magnesium metastannate [Pbca] by r2SCAN => formation energy -2.12 eV atom⁻¹
Au3Sr2As [Imm2] by r²SCAN+rVV10 => formation energy -0.87 eV atom⁻¹
InYTe3 [Ama2] by r2SCAN => formation energy -1.05 eV atom⁻¹
AlDyCO [P63mc] by r2SCAN => formation energy -1.86 eV atom⁻¹
InLaO [P4/nmm] by r2SCAN => formation energy -2.24 eV atom⁻¹
YZr [Pbcm] by r2SCAN => formation energy 0.06 eV atom⁻¹
Ba2AlGe2 [Ibam] by r2SCAN => formation energy -0.59 eV atom⁻¹
ZnPdLi5 [R3m] by r2SCAN => formation energy -0.21 eV atom⁻¹